First-principles data

Crystal & Space group & Case & Method & Remark & Formation energy E_f [eV] \\
\hline
NiCoSi4 & P4/mmm, No. 123 & neutral Co(Ni) center, 24-atom supercell, referenced to the pure elements & PBE & doubtful: it includes the strain energy of another functional's geometry & -0.1 \\